Simulation summary

- Hf3TiO2 (space group C2/m): SevenNet-0 (machine-learned potential) atomic volume 14.9 A^3/atom